Computed values

With DFT-r2SCAN, we obtain for 211 MAX phase Ta2AlC (at 10 GPa) a ΔV/V0 of -4.290 %. Calculations on triclinic C16H2Br2F10N4 (space group No. 2) (at 2 GPa) with HSE06+D3 (remark: doubtful: two programs disagree under rVV10) yield a ΔV/V0 of -11.68 %. With DFT-r2SCAN, we obtain for NbWCo10 (space group P312) (at 3 GPa) a ΔV/V0 of -1.297 %. With DFT-HSE06, we obtain for Li2AgF3 (space group P-3m1) (at 6 GPa) a ΔV/V0 of -7.044 %. Calculations on rhombohedral Ca-Cd-Sn compound Ca4CdSn2 (space group No. 166) (at 6 GPa) with DFT-r2SCAN yield a ΔV/V0 of -12.50 %. Calculations on tetragonal Ta-Mo-Rh compound TaMoRh2 (space group No. 123) (at 2.5 GPa) with DFT-r2SCAN yield a ΔV/V0 of -0.898 %. Calculations on rhombohedral Mo4ReS6Te4 (space group No. 160) (at 2 GPa) with r²SCAN+D3(BJ) yield a ΔV/V0 of -3.833 %. Calculations on tetragonal Fe-Pt-Co-Ni compound Fe4Pt6CoNi (space group No. 123) (at 8 GPa) with DFT-PBEsol yield a ΔV/V0 of -2.843 %. Calculations on hexagonal Ca-Ag-Bi compound CaAgBi (space group No. 186) (at 6 GPa) with DFT-r2SCAN yield a ΔV/V0 of -9.412 %. With DFT-r2SCAN, we obtain for Sr5Bi2OTe (space group P4/mmm) (at 3 GPa) a ΔV/V0 of -6.455 %. With DFT-PBEsol, we obtain for tetragonal holmium cobalt carbide (HoCoC) (space group No. 131) (at 2.5 GPa) a ΔV/V0 of -1.822 %. With DFT-r2SCAN, we obtain for D019 Ni3In (at 16 GPa) a ΔV/V0 of -7.508 %. Calculations on hexagonal titanium nickel germanide (TiNiGe) (space group No. 189) (at 5 GPa) with DFT-r2SCAN yield a ΔV/V0 of -2.719 %. With DFT-r2SCAN, we obtain for trigonal Pd-Ni-Cu-In compound PdNi4Cu4In3 (space group No. 156) (at 6 GPa) a ΔV/V0 of -3.621 %. Calculations on tetragonal Mg3Ag2P2S (space group No. 123) (at 12 GPa) with DFT-r2SCAN yield a ΔV/V0 of -10.85 %. With DFT-r2SCAN, we obtain for In3P2Sb (space group I4/mmm) (at 3 GPa) a ΔV/V0 of -3.846 %.